r²SCAN+D3(BJ) predicts that Mo₂TiZr₃N₆(100) surface in C2/m, No. 12 (15.5 Å film) has a surface formation energy of 2.4 J/m².
HSE06 hybrid DFT gives AuBa(100) surface in Pnma, No. 62 (4.1 Å film) (remark: doubtful: it includes the strain energy of another functional's geometry) a surface formation energy of 0.5 J/m².
DFT (PBEsol) predicts that ordered AlAs₀.₄Sb₀.₆(010) surface in Cm, No. 8 (8.4 Å film) has a surface formation energy of 0.6 J/m².
r2SCAN meta-GGA predicts that the (110) surface of Y3Cu2 in Cmmm (8.5 Å film) has a surface formation energy of 1.3 J/m².
HSE06 hybrid DFT predicts that GaRhSr(100) surface in P4/nmm, No. 129 (17.4 Å film) (remark: doubtful: it includes the strain energy of another functional's geometry) has a surface formation energy of 1.0 J/m².
DFT-LDA predicts that Al₂RhRu(110) surface in Fm-3m, No. 225 (4.2 Å film) (remark: doubtful: it includes the strain energy of another functional's geometry) has a surface formation energy of 2.7 J/m².
SCAN+rVV10 predicts that SnCdSb₂(110) surface in I-42d, No. 122 (13.8 Å film) (remark: doubtful: it includes the strain energy of another functional's geometry) has a surface formation energy of 0.6 J/m².
OFR2 gives the (0001) surface of Pd2SnSe3 in P-3m1 (10.0 Å film) (remark: doubtful: it includes the strain energy of another functional's geometry) a surface formation energy of 0.4 J/m².
DFT (PBEsol) predicts that Al₂Y₄La(10-11) surface in R-3m, No. 166 (9.0 Å film) has a surface formation energy of 1.2 J/m².
MACE-MPA-0 (machine-learned potential) predicts that In₅Y₄Sr(101) surface in P4/mmm, No. 123 (11.1 Å film) has a surface formation energy of 1.0 J/m².
r2SCAN meta-GGA predicts that the (110) surface of In2AlAs3 in C2221 (5.6 Å film) (remark: doubtful: it includes the strain energy of another functional's geometry) has a surface formation energy of 0.8 J/m².
DFT (PBEsol) gives Hf₄GePN₂(11-20) surface in P-6m2, No. 187 (6.6 Å film) a surface formation energy of 2.1 J/m².
N12 gives the (100) surface of Mg2Zn2Al in P4/mbm (9.9 Å film) a surface formation energy of 1.2 J/m².
MEAM (force field) predicts that the (100) surface of Fe2Al in I4/mmm (7.2 Å film) has a surface formation energy of 2.2 J/m².
r²SCAN+SOC gives Ru₂LaSiAs(100) surface in I4mm, No. 107 (10.5 Å film) (remark: doubtful: it includes the strain energy of another functional's geometry) a surface formation energy of 1.8 J/m².
MEAM (force field) gives Pd₇Mo(100) surface in I4/mmm, No. 139 (5.8 Å film) a surface formation energy of 1.8 J/m².
PET-OMat-S (machine-learned potential) gives tetragonal Fe₂B(101) surface (4.8 Å film) a surface formation energy of 2.7 J/m².
r2SCAN meta-GGA gives InZnZr₄C₂(11-20) surface in P-6m2, No. 187 (6.6 Å film) a surface formation energy of 1.8 J/m².
SevenNet-l3i5 (machine-learned potential) gives the (11-20) surface of TiNb2Ru3 in P-3m1 (8.8 Å film) a surface formation energy of 1.6 J/m².
HSE06 hybrid DFT gives BiRu₂Sc(110) surface in Fm-3m, No. 225 (4.5 Å film) (remark: doubtful: it includes the strain energy of another functional's geometry) a surface formation energy of 1.6 J/m².
DFT (PBEsol) predicts that MoHfO₄(100) surface in Cmmm, No. 65 (13.4 Å film) has a surface formation energy of 1.1 J/m².
DFT-LDA gives Mo₂Ta₅(0001) surface in R-3m, No. 166 (6.5 Å film) (remark: doubtful: it includes the strain energy of another functional's geometry) a surface formation energy of 3.6 J/m².
HSE06 hybrid DFT predicts that NiMoTi₂(110) surface in P4/mmm, No. 123 (8.7 Å film) (remark: doubtful: it includes the strain energy of another functional's geometry) has a surface formation energy of 2.3 J/m².
DFT (PBEsol) predicts that Sn₂AgLa₈(100) surface in C2/m, No. 12 (9.4 Å film) has a surface formation energy of 1.0 J/m².
HSE06 hybrid DFT gives Ni₃Ge₂(0001) surface in R-3m, No. 166 (12.2 Å film) (remark: doubtful: it includes the strain energy of another functional's geometry) a surface formation energy of 1.5 J/m².
DFT (PBEsol) gives InNi₃Mg₂(10-10) surface in P6₃/mmc, No. 194 (8.8 Å film) a surface formation energy of 1.6 J/m².
PET-OMat-S (machine-learned potential) gives the (101) surface of Fe4Rh5Cu in P4/mmm (11.7 Å film) a surface formation energy of 2.3 J/m².
HSE06 hybrid DFT predicts that Zn₃CaGe₂(100) surface in C2/m, No. 12 (21.5 Å film) (remark: doubtful: it includes the strain energy of another functional's geometry) has a surface formation energy of 0.9 J/m².
DFT (PBEsol) gives the (110) surface of TiRuFeGe in F-43m (6.2 Å film) (remark: doubtful) a surface formation energy of 2.5 J/m².
vdW-DF-cx predicts that TaCsSBr₄(100) surface in C2, No. 5 (5.6 Å film) (remark: doubtful: it includes the strain energy of another functional's geometry) has a surface formation energy of 0.1 J/m².
r2SCAN meta-GGA gives CdSr₂O₃(10-10) surface in P-3m1, No. 164 (6.1 Å film) (remark: doubtful: the cells may differ in a second way, such as a distortion that only some of them made, so their differences needn't come from the stated change) a surface formation energy of 1.2 J/m².
r²SCAN+D4 gives CuAu₄(101) surface in I4/mmm, No. 139 (11.3 Å film) a surface formation energy of 1.4 J/m². In experiments on Cu0.2Au0.8 (alloy), the mean surface energy is 1.14 J/m² (1123 K).